Calculated properties

formula  symmetry  system  functional  remark  result
Li4Mg  C2/m  -1.5% biaxial strain in the (001) plane  PBEsol  -  DOS near E_F (about ±0.2 eV) 0.498 states/eV per atom; strain energy 1.376 meV atom⁻¹; average in-plane normal stress (+ tensile, − compressive) -0.503 GPa
Mn3Sn  P63/mmc  no spin  PBE  -  DOS near E_F (about ±0.2 eV) 2.397 states/eV per atom
lead germanide PbGe  F-43m, #216  -  LDA  -  DOS near E_F (about ±0.2 eV) 0.185 states/eV per atom; mean Fermi velocity ⟨v_F⟩ 7.726 10⁵ m/s
2H-silver  -  -  optB86b-vdW  -  DOS near E_F (about ±0.2 eV) 0.286 states/eV per atom; mean Fermi velocity ⟨v_F⟩ 13.26 10⁵ m/s
cubic Laves phase MgCu2  -  under 10 GPa pressure  LAK  -  DOS near E_F (about ±0.2 eV) 0.406 states/eV per atom
CuGeO2  P4/nmm, #129  using the SnGeO2 cell parameters  r2SCAN  -  DOS near E_F (about ±0.2 eV) 0.241 states/eV per atom
BaNi2AsSb  I4mm  +3% uniaxial strain along [001]  PBE  -  DOS near E_F (about ±0.2 eV) 0.722 states/eV per atom; strain energy 2.481 meV atom⁻¹; uniaxial stress (tension positive) 1.029 GPa
Ru3Ir intermetallic  Pmm2, #25  -  LDA  -  DOS near E_F (about ±0.2 eV) 0.796 states/eV per atom
indium tin telluride InSnTe2  P4/mmm, #123  +0.5% equibiaxial strain in (001)  WC  -  DOS near E_F (about ±0.2 eV) 0.432 states/eV per atom; mean Fermi velocity ⟨v_F⟩ 5.867 10⁵ m/s
lanthanum iridium silicide LaIrSi3  I4mm, #107  -0.75% equibiaxial strain in (110)  vdW-DF-cx  -  DOS near E_F (about ±0.2 eV) 0.326 states/eV per atom; strain energy 1.508 meV atom⁻¹; average in-plane normal stress (+ tensile, − compressive) -1.794 GPa
Y2NbTe2S  P-3m1  on the lattice of Y2SbTe2S  r2SCAN  -  DOS near E_F (about ±0.2 eV) 0.878 states/eV per atom
tantalum tin selenide TaSnSe4  P2/m, #10  using the TaPtSe4 cell parameters  rSCAN  -  DOS near E_F (about ±0.2 eV) 0.386 states/eV per atom
Au4C2Ge  R3m  -  LDA  -  DOS near E_F (about ±0.2 eV) 0.404 states/eV per atom
AlSb (aluminum antimonide)  P4/mmm, #123  -  LDA  -  DOS near E_F (about ±0.2 eV) 0.535 states/eV per atom; mean Fermi velocity ⟨v_F⟩ 12.67 10⁵ m/s
ZrTaC2  R-3m  -  r²SCAN+rVV10  -  DOS near E_F (about ±0.2 eV) 0.264 states/eV per atom; mean Fermi velocity ⟨v_F⟩ 7.797 10⁵ m/s
AlLi  P-6m2  -  PBE+D3  -  DOS near E_F (about ±0.2 eV) 0.265 states/eV per atom; mean Fermi velocity ⟨v_F⟩ 9.387 10⁵ m/s
hcp cadmium  P63/mmc, #194  -  PBE  -  DOS near E_F (about ±0.2 eV) 0.245 states/eV per atom
manganese nickel gallium nitride Mn2NiGaN  P4/mmm, #123  +5.4% [001]/[100] shear strain  PBEsol  -  DOS near E_F (about ±0.2 eV) 0.549 states/eV per atom; spin polarisation of the electronic states near the Fermi level -1.20 %; largest atomic spin magnetic moment 1.614 Bohr magnetons; strain energy 6.384 meV atom⁻¹; stress in shear 3.742 GPa
calcium copper aluminum antimonide CaCuAlSb2  P3m1, #156  -0.75% equibiaxial strain in (0001)  r2SCAN  -  DOS near E_F (about ±0.2 eV) 0.070 states/eV per atom
NiMo intermetallic  P-6m2, #187  -  PBE  -  DOS near E_F (about ±0.2 eV) 0.950 states/eV per atom; mean Fermi velocity ⟨v_F⟩ 4.493 10⁵ m/s
CrB-type nickel monoboride  -  -  PBEsol  -  DOS near E_F (about ±0.2 eV) 0.282 states/eV per atom; mean Fermi velocity ⟨v_F⟩ 4.842 10⁵ m/s
V2SbTe2  P63/mmc, #194  -  rev-vdW-DF2  -  DOS near E_F (about ±0.2 eV) 0.808 states/eV per atom; spin polarisation of the electronic states near the Fermi level 52.13 %; largest atomic spin magnetic moment 1.417 Bohr magnetons
Ga2O3 (gallium oxide)  P-4m2, #115  -  PBEsol  doubtful  DOS near E_F (about ±0.2 eV) 0.081 states/eV per atom
Ge (germanium)  -  ultrathin sheet  GFN1-xTB (tight binding)  -  DOS near E_F (about ±0.2 eV) 0.112 states/eV per atom; mean 2D Young's modulus 48.59 N/m